gaseous Ni(dmap)2, dmap: 1-dimethylamino-2-propoxo by PBE0-D3(BJ) (remark: a ground state's spin is unsure) → Ni-O bond length (central atom to ligand) 1.834 Å, Ni-N bond length (central atom to ligand) 1.952 Å, IAO atomic charge at the Ni center 0.96 e, q<sub>Bader</sub>(Ni), central atom 1.00 e
the gas-phase oxygen transfer Ni(PF3)3 + N2O → NiO(PF3)3 + N2 by ωB97X-V (remark: a species has a lower, rearranged form; a species is a high-lying triplet, not what would really form) → newly formed Ni–O bond distance in product 1 1.69 Å, Mayer bond order (MBO) of the newly formed Ni–O bond in the first product 1.47, Hirshfeld partial charge on the Ni atom of the first product -0.09 e
the product complex of the gas-phase abstraction Ni(tmeda)Cl2 + OH → Ni(CH3N(CH3)CH2CHN(CH3)CH3)Cl2 + H2O, doublet; tmeda: tetramethylethylenediamine by ωB97X-V (remark: spin-contaminated) → Ni···O separation in the additional bonding contact between the reactants 2.19 Å, Mayer bond order of the extra nickel–oxygen bond connecting the two reactant fragments 0.31, Hirshfeld charge of the first reactant fragment 0.06 e, integrated spin density on the atoms of reactant 1 0.96
gas-phase protolysis Ni(acac)2 + CH3OH → Ni(CH3O)(acac) + Hacac, Hacac: acetylacetone (enol), acac: acetylacetonate by ωB97X-D3(BJ) (remark: a ground state's spin is unsure) → bond length r(Ni–O) (reactant 1, reacting bond) 1.93 Å, Mayer bond order (MBO) of the reactive Ni–O bond in the first reactant 1.03, first reactant's Hirshfeld charge on nickel 0.42 e
the transition state of the gas-phase silylation Ni(acac)2 + Si2H6 → Ni(SiH3)(acac) + SiH3OC(CH3)(CHC(CH3)(O)), triplet path; acac: acetylacetonate by ωB97X-D3(BJ) → r(Ni–O) for the bond being broken 2.03 Å, Ni-O Mayer bond order (breaking bond) 0.64, d(Si–Si) of the breaking bond 2.74 Å, breaking Si···Si Mayer bond order 0.47, d(Ni–Si) of the forming bond 2.44 Å, Mayer bond index for the forming Ni-Si bond 0.62
gaseous Ni(tfac)2, tfac: trifluoroacetylacetonato by PBE0-D3(BJ) (remark: a ground state's spin is unsure) → Ni-O bond length (central atom to ligand) 1.859 Å, IAO atomic charge at the Ni center 1.12 e, q<sub>Bader</sub>(Ni), central atom 1.20 e
gaseous Ni(dmamp)2⁺, doublet, cation of: bis(1-dimethylamino-2-methyl-2-propoxo)nickel by ωB97X-D3(BJ) → distance from the nickel centre to a ligand oxygen atom 1.740 Å, distance from the nickel centre to a ligand nitrogen atom 1.939 Å, bond angle ∠(N–Ni–N) 178 deg, smallest N–Ni–O valence angle 89 deg, widest N–Ni–O angle 91 deg, bond angle ∠(O–Ni–O) 175 deg